Simulation summary

| Formula | Symmetry | experimental value | Method | Energy of formation [eV/atom] |
|---|---|---|---|---|
| Zr2Ru4SnGe | R-3m | - | r2SCAN | -0.65 |
| LuTa₂N₂ | P3̄m1 | - | r2SCAN | -1.31 |
| AlGe2Si2As | Pmn21 | - | r²SCAN+rVV10 | -0.18 |
| Ti3O5 | Cmc21 | Ti3O5 (α): formation enthalpy = -2459.1 kJ/mol (single crystal, 298.15 K) | r²SCAN+U | -3.22 |